| compound | system | functional | remark | ⁹¹Zr isotropic hyperfine coupling constant [MHz] |
|---|---|---|---|---|
| monoclinic zirconium dioxide | defect pair of an O interstitial and a Si substitutional on Zr, charge -1, spin 1/2, about C1 symmetry, nucleus: Zr with 7 O at 2.08 to 2.21 Å, 3.28 Å from the atom with the most spin | DD-PBE0 on HSE06 geometries | this charge is never the stable one; the isotropic part is numerically unsure by about 3 MHz; the isotropic part lacks core polarization | 5.35 |